DFT results

Task: estimate the r2SCAN result for Ag₂Co₃Cu (space group C2/m).
Answer: mean distance from the Ag site to its 12 nearest neighbours 2.708 Å

Q: What does r2SCAN give for AgPd5 (space group C2/m)?
A: The mean distance from the Ag site to its 12 nearest neighbours is 2.792 Å.